compound, space group, case, method, theoretical energy gap [eV]
cesium cadmium chloride Cs3CdCl5, "I4/mcm, no. 140", -, DFT (PBE), 3.52
Ir3Se2I5, P-1, -, r²SCAN+D4, 0.85
palladium gold chloride PdAu2Cl4, "P-1, no. 2", -, HSE06 hybrid DFT, 1.77
GaGeAsSe, "P-3m1, no. 164", -, HSE06 hybrid DFT, 1.05
strontium zirconium oxide Sr3Zr2O7, "I4/mmm, no. 139", -, r2SCAN meta-GGA, 3.78
strontium peroxide, "I4/mmm, no. 139", -, HSE06 hybrid DFT, 4.59
LiAlO2, Pna21, start: r²SCAN, GW (G0W0@r²SCAN), 8.50
Na(O2)2, "C2/m, no. 12", -, HSE06 hybrid DFT, 1.43
Ca2LaPTe2, "P-3m1, no. 164", -, HSE06 hybrid DFT, 1.43
(H3O)Cl·H2O, "Pm, no. 6", -, r²SCAN+rVV10, 5.64
CeOBr2, "P6_3/mmc, no. 194", -, HSE06 hybrid DFT, 1.97
lithium manganese sulfide Li2MnS3, "C2/m, no. 12", -, r²SCAN+rVV10, 0.80